compound & space group & system & method & ¹⁴N Fermi contact hyperfine constant [MHz] & axial part b of the ¹⁴N hyperfine interaction (A∥ = a_iso + 2b) [MHz] & ¹⁴N quadrupole coupling constant e²qQ/h [MHz] & net unpaired spin inside the atomic Voronoi polyhedron [electrons] \\
\hline
wurtzite GaN & P63mc & Nb on Ga's site, charge 0, spin 1, about C3v symmetry, nucleus: N with 3 Ga at 1.93 Å and 1 Nb at 2.16 Å, 2.16 Å from the atom with the most spin & DD-PBE0 on HSE06 geometries & -3.10 & -0.68 & -1.02 & 0.073 \\
wurtzite AlN & - & Ir(Al), charge -2, spin 1, about C3v symmetry, nucleus: N with 3 Al at 1.82 to 1.83 Å and 1 Ir at 2.25 Å, 2.25 Å from the atom with the most spin, mean of 3 alike & PBEsol on HSE06 geometries & 7.09 & 2.25 & 1.47 & 0.106 \\
hexagonal BN & - & Be(B)-Al(B) pair, at the measured lattice, charge 0, spin 1/2, about C1 symmetry, nucleus: N with 3 B at 1.43 to 1.47 Å, 2.4 Å from the atom with the most spin & DD-PBE0 on HSE06 geometries & 5.06 & 2.64 & 0.56 & 0.044 \\